Computed values

| Crystal | Case | Theory | Remark | Result |
|---|---|---|---|---|
| (2×1)-reconstructed Si(100) surface with each dimer atom capped by a single F | etch step (*Si)SiF3 + HCl(g) → *SiH + SiClF3(g) (HCl breaking the last Si-Si back bond; once the site has reacted with 2 F2), simulation box with 1.18 nm² in-plane area | HSE06-D3(BJ)//r2SCAN+rVV10 with a ωB97M-V cluster correction | r2SCAN+rVV10 missed its lab check on barriers | barrier height ΔE‡ above the adsorbed pre-reaction complex 1.97 eV; ETS (relative to separated reactants) 1.84 eV; ΔE_overall (maximum of later-state minus earlier-state energy, incl. desorption) 1.97 eV |
| methylated amorphous SiO2 (a model of SiOCH), with 2.8 Si-CH3 and 1.4 OH per nm² | reaction OH* + Si(OH)(OtBu)3 → C12H27O4Si* + H2O (Si(OH)(OtBu)3 = tris(tert-butoxy)(hydroxy)silane), 1.45 nm² cell | r2SCAN+rVV10 | this method missed its lab check on barriers; one patch of a glass that a learned potential made; the slab may have a lower form | barrier height measured from the adsorbed state 1.49 eV; apparent activation energy relative to the separated reactants 0.40 eV |
| Si0.5Ge0.5(100)-(2×1), with one H on each dimer atom | etch step (*Si)2GeF2 + HF(g) + H2O(g) → (*Si)GeF3 + *SiH + H2O(g) (HF breaking the Ge-Si back bond, with H2O as the proton's relay; once the site has reacted with 1 HF), at a site where one Ge atom starts bonded to F at 1.74, F at 1.76, Si at 2.39, Si at 2.39 Å, 1.22 nm² cell | rev-vdW-DF2//r2SCAN+rVV10 | r2SCAN+rVV10 missed its lab check on barriers; a lower path may exist; one random arrangement of the alloy | barrier height measured from the adsorbed state 1.79 eV; ETS relative to the separated reactants 0.88 eV; reverse barrier from the adsorbed products 1.15 eV |
| bare (0001) surface of β-Si3N4 | reaction Hf(NEtMe)4 → Hf(NEtMe)3* + NEtMe* (dissociative adsorption), slab model with a 1.50 nm² lateral cell | HSE06-D3(BJ)//r2SCAN+rVV10 | r2SCAN+rVV10 missed its lab check on barriers | ΔE‡ (from the adsorbed state) 1.09 eV; TS energy vs. separated reactants -5.43 eV |
| amorphous HfO2 with an unpassivated surface | ligand transfer O* + TiF4 → O-TiF3* + F*, which hands F to a top Hf atom (originally bonded to 5 O), periodic surface cell, 1.19 nm² in area | r2SCAN+rVV10 | not checked against measurements; a higher saddle may lie on the way; a ligand has nearly transferred in the adsorbed state; one patch of a glass that a learned potential made | barrier height measured from the adsorbed state 0.90 eV |